compound	case	method	remark	⟨E$_{ads}$⟩ per N, reference NH$_3$(g) − 3/2 H$_2$(g), negative if exothermic [eV]
layer of atomic N on the Si-terminated MnP-type RhSi(011) surface	b < a < c setting, 5.1 N/nm²	BEEF-vdW on rescaled rev-vdW-DF2 geometries	the same calculation in rev-vdW-DF2 missed its lab check on pure metals; metastable, as a structure with another adatom moved lies lower	1.60